With HISS, we obtain for Pd3AgCu2 in P-3m1, #164 ([11-20]–[0001] shear strain: +1.2%) an average DOS within approximately ±0.2 eV of the Fermi level of 0.267 states/eV per atom, an E(ε) − E(0) of 0.275 meV/atom and a shear component of the stress tensor of 0.539 GPa. Calculations on InGaNSb in P21/m, #11 with GGA-PBEsol yield an average DOS within approximately ±0.2 eV of the Fermi level of 0.258 states/eV per atom.